Computed values

At the r2SCAN0 level, F7YZr (space group P2_1, no. 4) shows a theoretical least direct gap of 9.78 eV, a density of 3.77 g/cm³ and an energy above competing phases of 20 meV/atom.